Crystal  System  Functional  Remark  Result
amorphous 1:2:1 indium-gallium-zinc oxide  O atom (bonded to 2 In and 1 Ga; 3.83 Å from the defect) at an O vacancy holding one H (charge +1; as H on metal; the missing O was bonded to 1 In and 2 Ga; nearest metals Ga at 1.9 Å, In at 2.1 Å, Ga at 2.4 Å, Zn at 2.8 Å and In at 3.6 Å)  r²SCAN  not checked against measurements; a learned potential made the glass; without the cell's charged background, about 0.2 eV higher per unit of positive charge; with the core hole its sign may differ  initial-state O 1s binding-energy shift (relative to its element's mean in the defect-free film) -0.12 eV; initial-state O 1s binding-energy shift (relative to the same atom without the defect) 0.05 eV
theta-Al2O3  Mg–vacancy defect pair (Mg_Al–V_O), minimum-energy configuration at every charge state  r²SCAN  not checked against measurements  relaxation volume (charge -1, Fermi level at the valence band top) 2.6 Å³; relaxation volume (charge -1, Fermi level at the conduction band bottom) -4.6 Å³; slope of the formation energy with tensile biaxial strain in the (001) plane (charge -1, Fermi level at the valence band top) -30 meV/%; slope of the formation energy with tensile strain under uniaxial stress along [100] (charge -1, Fermi level at the valence band top) -25 meV/%
a-Si2N2O bearing 1.7 NH2, 3.4 OH and 3.4 NH nm⁻², after adsorption of 6.8 HCl nm⁻²  removal of one surface atom as SiCl4(g), 1.18 nm² surface cell  HSE06//r2SCAN+rVV10  not checked against measurements; a rebuilt layer, which a real surface needn't reach; an upper bound; one patch of a glass that a learned potential made; the starting surface has a lower form  removal energy (at the easiest site found, with any ligands taken from the surface) 4.14 eV
bare WC(0001), ending in W  ordered monolayer of the amine C18H39N (R-NH2 → RNH2*, R = octadecyl), grafting density 5.47 molecules/nm², 2 per simulation cell  r2SCAN+rVV10 on rev-vdW-DF2 geometries  this kind of calculation missed its lab check; such changes were mostly too negative  change in work function on coating -3.22 eV
the aqueous oxidation of the Si-Ge bond of Si(GeH3)2(OH)-GeH3 (a cluster model of SiGe) by H2O2 with HCl  3 further explicit waters, etchant at 1 mol/L, its parts already together, multistep oxidation  B3LYP-D4/C-PCM  this method missed its lab check; a structure keeps a stray imaginary mode; ωB97M-V's barriers for Ge and SiGe are far above those from measured etch rates  Gibbs energy rise at 25 °C (between the two points that set ωB97M-V's barrier) 95.2 kJ/mol
wet-etch reaction in which aqueous HF2⁻ breaks the Si-Si bond of silicon modeled as a SiH(SiH3)2-SiH3 cluster  microsolvated with 1 extra H2O, 1 mol·L⁻¹ etchant, associative (via adduct)  PBE0-D3(BJ)/SMD//B3LYP-D4  this method missed its lab check; rough, as its top isn't a saddle; with so few waters the barrier may be far off  Gibbs energy barrier at 25 °C (largest rise from the reactants or any minimum reached first) 127.1 kJ/mol; log10 of the Eyring rate per bond in s⁻¹ (25 °C, 1 mol/L of etchant) -9.5
BP (F-43m) with O on 6.25% of the P sites (2.7×10²¹ cm⁻³)  periodic array of neutral dopants, at the undoped r2SCAN lattice, site symmetry 3m, no spin-orbit coupling  LAK on r2SCAN geometries  not checked against measurements  magnetic moment per dopant 1 μB; magnetic moment on O 0.04 μB; magnetic moment on O's neighbors 0.34 μB
amorphous gallium zinc oxide with an atomic Ga:Zn ratio of 1:1  O atom (bonded to 2 Ga and 1 Zn; 1.98 Å from the defect) at an O vacancy holding two H (charge +2; as one H on metal and a hydroxyl; the missing O was bonded to 1 Ga and 2 Zn; nearest metals Ga at 1.7 Å, Zn at 2.1 Å, Zn at 2.1 Å, Zn at 2.9 Å and Zn at 3.8 Å)  HSE06 on r2SCAN geometries  such values missed their lab check; a learned potential made the glass  quadrupole coupling C_Q of ¹⁷O -3.71 MHz